Simulation summary

Within LAK, a neutral native astatine interstitial in SrRhO6At (P312) (27-atom host supercell, chemical potentials taken from the elemental phases) (remark: doubtful: it includes the strain energy of another functional's geometry) is found to have a defect formation energy of 4.7 eV.
Within PBEsol, a neutral phosphorus-site vacancy (site 2 of 4) in In3Al3P4Sb2 (P1) (24-atom host supercell, chemical potentials taken from the elemental phases) is found to have a defect formation energy of 2.9 eV.
Within r²SCAN+SOC, a neutral magnesium-site vacancy in MgRh2Si (Cmcm) (24-atom host supercell, chemical potentials taken from the elemental phases) is found to have a defect formation energy of 2.7 eV.
A neutral Zn vacancy (site 1 of 7) in CdZn7SeTe7 (P1) (32-atom cell, from the pure elements) was studied in LDA (remark: doubtful: it includes the strain energy of another functional's geometry), where its defect formation energy equals 2.0 eV.